First-principles data

DFT-HSE06 run on MgS (P63mc), started as P63mc finished: calculated lowest direct bandgap = 4.542 eV
HSE06+D3 run on cinnabar (HgS) (P3221), at 1.5 GPa finished: average electron effective mass = 0.46 m0; vs measured: HgS (β, F-43m) at ambient pressure: electron mass = 0.028 m_e